First-principles data

Ga2Ir2LaSr in #164; HSEsol; near-Fermi-level density of states (DOS, window half-width ≈ 0.2 eV): 0.542 states/eV per atom
In2Ti4C (001) surface in #141, film thickness 6.4 Å; HSE12s; near-Fermi-level density of states (DOS, window half-width ≈ 0.2 eV): 0.565 states/eV per atom
InAuSc, thin (11-20)-oriented layer, thickness ≈ 9 Å, Mg substituted for the outermost In; DFT-PBEsol (remark: doubtful); near-Fermi-level density of states (DOS, window half-width ≈ 0.2 eV): 0.927 states/eV per atom
CuAgLa2 (110) surface in #26, film thickness 3.7 Å; WC; near-Fermi-level density of states (DOS, window half-width ≈ 0.2 eV): 1.504 states/eV per atom
ReWS3Se in #8, two-dimensional (2D) nanosheet, 3-layer; HISS+SOC; near-Fermi-level density of states (DOS, window half-width ≈ 0.2 eV): 0.322 states/eV per atom
BaAg, (010) film, about 10 Å thick, with Au for the outermost Ag; BEEF-vdW; near-Fermi-level density of states (DOS, window half-width ≈ 0.2 eV): 0.694 states/eV per atom
AlInPd2Ba (100) surface in #129, film thickness 4.6 Å; mBEEF (remark: doubtful); near-Fermi-level density of states (DOS, window half-width ≈ 0.2 eV): 0.509 states/eV per atom
AgPtY2 (110) surface in #123, film thickness 5.0 Å; WC (remark: doubtful); near-Fermi-level density of states (DOS, window half-width ≈ 0.2 eV): 0.882 states/eV per atom
Ba4InO in I41/a, (001) surface, 4.5 Å film; DFT-PBEsol; near-Fermi-level density of states (DOS, window half-width ≈ 0.2 eV): 0.781 states/eV per atom
Mo2WNb3, thin (001)-oriented layer, t_film ≈ 14 Å, surface ∥ parent {110}_cubic, outermost Mo → Co; DFT-HSE06 (remark: doubtful); near-Fermi-level density of states (DOS, window half-width ≈ 0.2 eV): 0.618 states/eV per atom
HfRhAs in P-62m, (10-10) surface, 17.2 Å film; r2SCAN+D3(BJ)-ATM; near-Fermi-level density of states (DOS, window half-width ≈ 0.2 eV): 0.482 states/eV per atom
Zn2Sr (10-10) surface in #194, film thickness 15.0 Å; SOGGA; near-Fermi-level density of states (DOS, window half-width ≈ 0.2 eV): 0.566 states/eV per atom
Pt2IrY3Mg3 in #189; r2SCAN+D3(BJ); near-Fermi-level density of states (DOS, window half-width ≈ 0.2 eV): 0.613 states/eV per atom
NiMo2W3 (010) surface in #38, film thickness 8.1 Å; DFT-HSE06; near-Fermi-level density of states (DOS, window half-width ≈ 0.2 eV): 0.566 states/eV per atom
PdBaP (100) surface in #109, film thickness 6.6 Å; DFT-HSE06; near-Fermi-level density of states (DOS, window half-width ≈ 0.2 eV): 0.627 states/eV per atom
IrTaSi (001) surface in #62, film thickness 14.5 Å; DFT-PBEsol; near-Fermi-level density of states (DOS, window half-width ≈ 0.2 eV): 0.613 states/eV per atom
Cr5V (010) surface in #65, film thickness 12.0 Å; DFT-r2SCAN; near-Fermi-level density of states (DOS, window half-width ≈ 0.2 eV): 0.709 states/eV per atom
AuRhMg2 (110) surface in #225, film thickness 4.5 Å; DFT-PBEsol; near-Fermi-level density of states (DOS, window half-width ≈ 0.2 eV): 0.355 states/eV per atom
Sn2PdMg2 in #141; DFT-PBEsol; near-Fermi-level density of states (DOS, window half-width ≈ 0.2 eV): 0.248 states/eV per atom
AuTiZr2 (110) surface in #123, film thickness 8.8 Å; vdW-DF; near-Fermi-level density of states (DOS, window half-width ≈ 0.2 eV): 1.260 states/eV per atom
ScYTe in #129; BLYP; near-Fermi-level density of states (DOS, window half-width ≈ 0.2 eV): 0.955 states/eV per atom
AgCaSr in #12; DFT-PBEsol; near-Fermi-level density of states (DOS, window half-width ≈ 0.2 eV): 0.710 states/eV per atom; G_H: 11.10 GPa; aggregate Young's modulus Y (VRH): 28.82 GPa; Hill-averaged Poisson ratio: 0.298; polycrystalline longitudinal elastic wave velocity v_l: 3.151 km/s; transverse sound velocity v_t of the polycrystalline aggregate: 1.690 km/s
Al2Cu2Ag (100) surface in #127, film thickness 10.7 Å; HISS; near-Fermi-level density of states (DOS, window half-width ≈ 0.2 eV): 0.141 states/eV per atom
SnNi (10-10) surface in #191, film thickness 10.6 Å; DFT-PBEsol; near-Fermi-level density of states (DOS, window half-width ≈ 0.2 eV): 0.652 states/eV per atom
AlLa2Si (100) surface in #11, film thickness 17.5 Å; DFT-HSE06; near-Fermi-level density of states (DOS, window half-width ≈ 0.2 eV): 0.829 states/eV per atom
TaHfSe2Te2 in #10, two-dimensional (2D) nanosheet, 2-layer; HSEsol; near-Fermi-level density of states (DOS, window half-width ≈ 0.2 eV): 0.375 states/eV per atom
GaCoRhMn in #216; DFT-PBEsol; near-Fermi-level density of states (DOS, window half-width ≈ 0.2 eV): 0.503 states/eV per atom; average band velocity magnitude at E_F: 2.097 10⁵ m/s; DOS spin polarization near E_F: 79.19 %; G_H: 92.61 GPa; aggregate Young's modulus Y (VRH): 242.9 GPa; elastic stiffness constant C11: 287.9 GPa
SrYSb in I4/mmm, (100) surface, 9.5 Å film; DFT (LDA); near-Fermi-level density of states (DOS, window half-width ≈ 0.2 eV): 1.050 states/eV per atom
La2AsTe in P4/mmm, (110) surface, 9.4 Å film; r2SCAN+SOC (remark: doubtful); near-Fermi-level density of states (DOS, window half-width ≈ 0.2 eV): 0.325 states/eV per atom
AuIr2Si2 (101) surface in #139, film thickness 10.4 Å; BEEF-vdW; near-Fermi-level density of states (DOS, window half-width ≈ 0.2 eV): 0.286 states/eV per atom
CuPd2Ta (100) surface in #139, film thickness 3.8 Å; DFT-HSE06; near-Fermi-level density of states (DOS, window half-width ≈ 0.2 eV): 0.955 states/eV per atom
Cu2Pt (001) surface in #141, film thickness 5.6 Å; optB88-vdW; near-Fermi-level density of states (DOS, window half-width ≈ 0.2 eV): 0.664 states/eV per atom